{"formula": "PbSnO2", "sg": "P21/m", "xc": "DFT-LDA", "ΔH_f [eV/atom]": -1.4}
{"formula": "tetragonal KLiMnS2", "sg": "I-4m2, tetragonal", "xc": "GGA-PBEsol", "remark": "not the ground state", "net spin moment [μB per atom]": 1.0}
{"formula": "Ga2SeS", "sg": "P3m1", "case": "P3m1 order with 0% unlike pairs", "xc": "PBE+D3(BJ)", "theoretical E_g [eV]": 1.1}
{"formula": "monoclinic HfSi3O8", "sg": "P2, monoclinic", "case": "+0.75% biaxial strain in the (001) plane", "xc": "GGA-PBE", "a-axis lattice constant [angstrom]": 4.434, "cell parameter along the b axis [angstrom]": 5.186, "c-axis lattice parameter [angstrom]": 4.720, "ρ_calc [g/cm^3]": 5.994, "mean nearest-neighbor separation [angstrom]": 1.798, "shortest bond length from O to its first coordination sphere [angstrom]": 1.717}
{"formula": "orthorhombic Mg5SSe2Te2", "sg": "Imm2, orthorhombic", "xc": "PET-OMAD-S+D3(BJ) (machine-learned potential)", "ΔH_f [eV/atom]": -1.1}
{"formula": "tetragonal CdZnS2", "sg": "P-4m2, tetragonal", "xc": "DFT-LDA", "single-crystal elastic constant C33 [GPa]": 101.9, "single-crystal elastic constant C44 [GPa]": 36.92, "Poisson's ratio (Hill)": 0.347, "longitudinal wave speed c_L in a polycrystal [km/s]": 4.840, "polycrystalline transverse sound velocity [km/s]": 2.340, "Debye temperature from elastic constants [K]": 284.0}
{"formula": "hexagonal Co5Pt2SiGe3", "sg": "P-6m2, hexagonal", "case": "at 6 GPa", "xc": "SevenNet-l3i5 (machine-learned potential)", "volume [Å³ per atom]": 13}
{"formula": "Sn2SiGeO8", "sg": "Pmmm", "case": "+1% biaxial strain in the (001) plane, other dimensions held", "xc": "GGA-PBEsol", "hole effective mass (harmonic mean over directions) [m_e]": 1.684, "energy difference ΔE with respect to the unstrained lattice [meV per atom]": 3.775, "average in-plane normal stress (+ tensile, − compressive) [GPa]": 5.946}